Calculated properties

Within r2SCAN, tetragonal AlTiVO6 (No. 102) is found to have a Bader volume averaged over Al sites of 3.2 Å^3, a Bader volume averaged over Ti sites of 6.8 Å^3, a Bader volume averaged over V sites of 6.1 Å^3 and a Bader volume averaged over O sites of 11.8 Å^3.
CsBi (P21/c) was studied in r2SCAN+rVV10, where its Bader volume averaged over Cs sites equals 43.0 Å^3 and its Bader volume averaged over Bi sites equals 53.4 Å^3.
cubic Na6VI8 (No. 225) was studied in r2SCAN+U+rVV10, where its Bader volume averaged over Na sites equals 10.0 Å^3, its Bader volume averaged over V sites equals 14.0 Å^3 and its Bader volume averaged over I sites equals 53.1 Å^3.
Ba2CaFeV2F14 (C2/c) was studied in r2SCAN+U, where its Bader volume averaged over Ba sites equals 23.5 Å^3, its Bader volume averaged over Ca sites equals 11.4 Å^3, its Bader volume averaged over Fe sites equals 9.7 Å^3, its Bader volume averaged over V sites equals 7.7 Å^3 and its Bader volume averaged over F sites equals 13.7 Å^3.
Within r2SCAN, LaRh2PtB (P4/mmm) is found to have a Bader volume averaged over La sites of 18.1 Å^3, a Bader volume averaged over Rh sites of 17.4 Å^3, a Bader volume averaged over Pt sites of 19.6 Å^3 and a Bader volume averaged over B sites of 6.9 Å^3.
Within r2SCAN+rVV10, AgC2S2O6F6 (P-1) is found to have a Bader volume averaged over Ag sites of 15.1 Å^3, a Bader volume averaged over C sites of 3.2 Å^3, a Bader volume averaged over S sites of 5.0 Å^3, a Bader volume averaged over O sites of 15.6 Å^3 and a Bader volume averaged over F sites of 15.8 Å^3.
triclinic Tl2MgNp3O12 (No. 2) was studied in r2SCAN+U, where its Bader volume averaged over Tl sites equals 35.6 Å^3, its Bader volume averaged over Mg sites equals 4.6 Å^3, its Bader volume averaged over Np sites equals 13.8 Å^3 and its Bader volume averaged over O sites equals 16.0 Å^3.
triclinic C10H21Cl2N3OPt (No. 2) was studied in r2SCAN+rVV10, where its Bader volume averaged over N sites equals 9.8 Å^3, its Bader volume averaged over H sites equals 6.2 Å^3, its Bader volume averaged over Pt sites equals 20.9 Å^3, its Bader volume averaged over C sites equals 7.7 Å^3, its Bader volume averaged over O sites equals 17.9 Å^3 and its Bader volume averaged over Cl sites equals 30.6 Å^3.
Within r2SCAN, Bi2P4O13 (C2/c) is found to have a Bader volume averaged over Bi sites of 17.8 Å^3, a Bader volume averaged over P sites of 2.8 Å^3 and a Bader volume averaged over O sites of 15.6 Å^3.
Within r2SCAN, monoclinic CsNpO4 (No. 14) is found to have a Bader volume averaged over Cs sites of 34.1 Å^3, a Bader volume averaged over Np sites of 13.8 Å^3 and a Bader volume averaged over O sites of 16.1 Å^3.
monoclinic Sr2InF7 (No. 14) was studied in r2SCAN, where its Bader volume averaged over Sr sites equals 15.9 Å^3, its Bader volume averaged over In sites equals 10.9 Å^3 and its Bader volume averaged over F sites equals 13.8 Å^3.
Within r2SCAN, Ca6Ag2Zn (Fmmm) is found to have a Bader volume averaged over Ca sites of 20.1 Å^3, a Bader volume averaged over Ag sites of 52.4 Å^3 and a Bader volume averaged over Zn sites of 50.6 Å^3.